crystal & symmetry & theory & result \\
\hline
B2 W0.5Mo0.5 & Pm-3m, no. 221 & rev-vdW-DF2 & average DOS within approximately ±0.2 eV of the Fermi level 0.522 states/eV per atom; average vF 6.339 10⁵ m/s \\
wurtzite AlSb & - & BLYP & lowest Γ-point phonon frequency excluding acoustic modes (imaginary reported as negative) 53.21 1/cm \\